First-principles data

According to ωB97M-V//ωB97X-D3(BJ), gaseous Ga(SiMe3)Cl (name: chloro(trimethylsilyl)gallium) (remark: not checked against measurements) has an adiabatic IP (cation undergoes rearrangement) of 5.26 eV. At the r²SCAN+rVV10//rev-vdW-DF2 level, the reaction CHCHCO* + O* → CCHCO* + OH* on Ni(111) (remark: the same calculation in rev-vdW-DF2 missed its lab check) shows an E_act vs. separately adsorbed reactants of 1.31 eV. At the r²SCAN on r²SCAN+rVV10 geometries level, a C atom (bonded to O and Ru, and to 3 Ru of the surface; one of 3 alike) of intact adsorbed tricarbonyl(2,3-dimethylbutadiene)ruthenium on Ru(0001)-(2×2) with 0.25 ML of O in hcp sites (0.99 nm⁻² coverage) (remark: at best metastable, as a reacted form is lower) shows a Bader atomic charge q(C) in the electronic ground state of 0.48 e, a QTAIM charge of C in the presence of the core hole, including the hole's charge of -0.22 e, a Bader electron gain ΔN of the adsorbate in response to core ionization (overestimates the transferred charge) of 1.08 and a max–min spread in initial-state C 1s chemical shifts among like atoms of 0.12 eV. According to PBE0-D3(BJ)//ωB97X-D3(BJ), gaseous Co(SiH3) (name: (silyl)cobalt) (remark: not checked against measurements; the double hybrid and the other functionals disagree; a ground state's spin is unsure) has an adiabatic electron affinity (AEA) of 0.87 eV and a negative-ion vertical detachment energy of 1.05 eV. According to DD-PBE0 on r²SCAN+rVV10 geometries, a perovskite cell of 4 SrTiO3 units with co-substitution of 1 Sr by La and 1 Ti by Al ((001) film strained to lattice-match SrMoO3, minimum-energy configuration among those sampled, P1 space group) (remark: not checked against measurements; for one orientation of the dopants) has a theoretical energy band gap of 3.73 eV. According to B3LYP-D4/C-PCM with 12 explicit outer waters, [Sb(OH)3]⁰(aq) (trigonal-pyramidal geometry, singlet state) has a mean antimony–oxygen distance for coordinated OH⁻ of 2.014 angstrom, an average number of solute–outer water hydrogen bonds with the solute as donor of 3 and an average number of hydrogen bonds accepted from outer-sphere water molecules of 4. At the binary-encounter-Bethe (BEB) theory on Hartree-Fock orbitals with an ωB97M-V threshold level, gaseous AlH2(OH) (name: dihydrido(hydroxo)aluminium) (remark: not checked against measurements) shows an electron-impact total ionization cross section (TICS) at 100 eV of 5.19 Å², an electron-impact total ionization cross section (TICS) at 200 eV of 4.09 Å², an electron-impact total ionization cross section (TICS) at 500 eV of 2.39 Å² and an electron-impact total ionization cross section (TICS) at 1000 eV of 1.45 Å². According to scalar-relativistic MP2, an isolated neutral Br–Re atom pair (lowest-lying state found, central collision (b = 0), energy in the centre-of-mass frame) (remark: not checked against measurements; lacks spin-orbit coupling, which matters here) has a distance of closest approach r0 at E = 1 eV of 1.877 angstrom, a distance of closest approach r0 at E = 3 eV of 1.801 angstrom, a distance of closest approach r0 at E = 10 eV of 1.644 angstrom, a distance of closest approach r0 at E = 30 eV of 1.429 angstrom and a distance of closest approach r0 at E = 100 eV of 1.165 angstrom. At the r²SCAN molecular dynamics level, one impact of a neutral 5 eV H atom on adsorbate-free W(110) (normally incident on a substrate at 0 K, aimed 0.1 Å off the outermost tungsten atom, along a line 0.10 Å from top-layer tungsten and 1.48 Å from tungsten 2.1 Å beneath the top, depths from the outermost substrate atom, negative on the vacuum side) (remark: one trajectory, not a mean; leaves out the loss to the electrons, which may be larger) shows an instantaneous projectile kinetic energy (t = 0.3 fs) of 5.41 eV, an instantaneous projectile kinetic energy (t = 2.2 fs) of 6.64 eV, an instantaneous projectile kinetic energy (t = 3.9 fs) of 7.10 eV, an instantaneous projectile kinetic energy (t = 5.9 fs) of 0.04 eV, an instantaneous projectile kinetic energy (t = 6.8 fs) of 3.63 eV and an instantaneous projectile kinetic energy (t = 8.7 fs) of 7.13 eV. At the ωB97M-V/SMD//B3LYP-D4 level, the aqueous etch step in which HF2⁻ breaks the Si-O bond of the Ti-silicate cluster Si(OH)3-OTi(OH)3 (associative pathway, 3 additional explicit waters, etchant concentration 1 mol/L) (remark: this method missed its lab check; includes the metal's uptake of water; the metal may hold too few waters; forms with a further bridge, which can be much lower, were left out) shows an E_elec(RC) rel. to isolated reactants of -81.3 kJ mol⁻¹, an electronic energy of TS1 (Si–F bond formation and H transfer) relative to the separated reactants of -41.5 kJ mol⁻¹, an E_elec rel. to isolated reactants (INT, adduct) of -59.9 kJ mol⁻¹, an electronic energy of the second saddle point (Si-O breaking) relative to the separated-reactant asymptote of -39.8 kJ mol⁻¹ and an electronic energy change from the isolated reactants to the product complex of -68.3 kJ mol⁻¹. At the r²SCAN with half a core hole level, an O atom (neighbours Zn at 1.91 Å (which has 4 O), Zn at 2.04 Å (5 O), Zn at 2.06 Å (4 O), In at 2.14 Å (6 O)) in low-density a-InGaZnO4 model with ρ = 5.53 g·cm⁻³ (sample 1, generated by quenching, no defect introduced, smeared by 1 eV, energy axis anchored to the peak position measured for ZnO) (remark: such values missed their lab check; a learned potential made the glass) shows an O K-edge absorption threshold (taken at a cross-section of 0.25 Mb) of 531.94 eV, an intensity-weighted mean energy of the O K-edge absorption (528–548 eV) of 538.65 eV, an E_peak (O K-edge XAS, peak 1 of 4) of 534.5 eV, an absorption peak position E_peak at the O K edge (peak 2 of 4) of 539.0 eV, an E_peak (O K-edge absorption, peak 3 of 4) of 543.0 eV and a photon energy of the 4th of 4 absorption maxima at the oxygen K edge of 545.6 eV. According to PBEsol + dilute-defect thermodynamics with r²SCAN vibrations, platinum on the aluminum site in cubic PtAl2 (No. 225) (remark: not checked against measurements) has a base-10 logarithm of the equilibrium number of defects per lattice site at 400 °C in the stoichiometric compound of -19.2, a log10 of the equilibrium defect site fraction (per lattice site) at 400 °C, 0.2 at.% Al excess of -22.5 and a log10 of the equilibrium defect site fraction (per lattice site) at 400 °C, 0.2 at.% Pt excess of -17.5. At the RPBE//r²SCAN+rVV10 level, the reaction O-SiH2(NHtBu)* + H2O → O-SiH2(OH)* + tBuNH2 (co-reactant's ligand exchange; following O-H* + SiH2(NHtBu)2 → O-SiH2(NHtBu)* + tBuNH2; the grafted Si is bonded to one O of the surface) on amorphous SiO2 with 4.1×10¹⁴ OH/cm² (1.45 nm² simulation cell) (remark: r2SCAN+rVV10 missed its lab check on barriers; a higher saddle may lie on the way; one patch of a glass that a learned potential made) shows a surface reaction barrier from the adsorbed reactant, E_act of 0.34 eV, a relative energy of the transition state (zero = separated reactants) of 0.21 eV and an overall energy barrier including desorption (largest rise from any state to a later one) of 0.45 eV. According to PBEsol, site-exchange disorder in cubic Al3Lu (No. 221) (long-range atomic order 0.74, ordered limit 1, random limit 0) has a typical Lu–Lu nearest-neighbor distance of 3.17 angstrom, a typical separation of Lu from its nearest Al neighbour of 2.91 angstrom and a typical Al–Al nearest-neighbor distance of 2.82 angstrom. At the r2SCAN level, cubic Cu (No. 225) (uniaxial tension along [111] superimposed on a constant hydrostatic pressure of 8 GPa, other stress components relaxed, stress and strain relative to the hydrostatic state) shows an enthalpy change ΔH at a tensile strain of 1% of 1.0 meV atom⁻¹, an enthalpy change ΔH at a tensile strain of 2.5% of 5.8 meV atom⁻¹, an enthalpy change ΔH at a tensile strain of 5% of 22.0 meV atom⁻¹, an enthalpy change ΔH at a tensile strain of 7.5% of 47.2 meV atom⁻¹ and an enthalpy change ΔH at a tensile strain of 10% of 79.6 meV atom⁻¹. According to RPBE, a 6-atom Al cluster on Mo(110) (unreacted with the surface) (remark: the same calculation in r2SCAN+rVV10 missed its lab check) has an energy of the heaped or upright form less the flat-lying form of 0.92 eV. At the HSE06 level, interstitial F in a stack of orthorhombic Hf0.5Zr0.5O2 between TiN(111) electrodes with 5.6 more O per nm² (1.6 Å inside the electrode from interface 1, 6.3×10¹³ per cm²) (remark: one site in one model; the defect moves or rebonds away from this site; run without spin; only its sign was checked against measurements) shows a change in the barrier to electrons at the gate electrode (positive when the effective work function goes up) of 0.15 eV. At the ωB97M-V//ωB97X-D3(BJ) level, gaseous SeH(OEt) (name: ethoxohydridoselenium) shows a Se 4p contribution to the orbital from which the electron is removed in vertical ionisation of 88 %, an O 2p contribution to the orbital from which the electron is removed in vertical ionisation of 8 % and a root-mean-square radius of the orbital emptied on vertical ionisation of 1.5 angstrom. At the r2SCAN level, zinc-blende-type AlN alloyed with Sc at a cation fraction of 25% (relaxed lattice parameters and positions (zero stress), one Al36Sc12N48 SQS, no configurational averaging) (remark: not checked against measurements) shows a relative energy (wurtzite phase = 0) of 98.9 meV per formula unit. According to transition-state theory on optB88-vdW//r²SCAN+rVV10, the reaction Ru(tmm)(CO)3 → Ru(tmm)(CO)2* + CO* (Ru(tmm)(CO)3 = tricarbonyl(trimethylenemethane)ruthenium) on Co(0001) (clean surface) (0.84 nm² periodic slab, gas held at 10 Pa) (remark: r2SCAN+rVV10 missed its lab check on sticking probabilities; the adsorbed molecule has a nearly broken bond) has a log10 k_fwd (k_fwd in s⁻¹, adsorbed reactant) at 250 °C of 10.7. At the ωB97M-V//ωB97X-D3(BJ) level, the Co(CO) + H channel of gas-phase CoH(CO) dissociation (remark: not checked against measurements; spin-contaminated) shows a dissociation energy at 0 K of 3.06 eV. According to HSE06, defective WZ GaN ([V_cation] = 4.17% of cation sites, [V_N] = 4.17% of N sites, mutually compensating) (Ga46N46 supercell, zero stress) (remark: not checked against measurements) has an electromechanical coupling factor kt² of 0.9 %. According to rev-vdW-DF2, C6H6 on Rh(211) (remark: this method missed its lab check on binding energies) has a harmonic Gibbs free energy of adsorption at 10 Pa and 200 °C of -1.27 eV, a harmonic Gibbs free energy of adsorption at 10 Pa and 300 °C of -1.00 eV and a harmonic Gibbs free energy of adsorption at 10 Pa and 400 °C of -0.74 eV. According to LC-ωPBE-D3(BJ)/SMD//B3LYP-D4 with no outer waters, [Ru(H2O)6]^3+ + NH2OH <=> [Ru(NH2OH)(H2O)5]^3+ + H2O (aqueous) (ligand, in any protonation state: hydroxylamine) (remark: the same calculation in ωB97M-V/SMD missed its lab check; the method's mean absolute error on like measurements is 8.8 log units) has a log₁₀ K_bind (25 °C) of 10.9.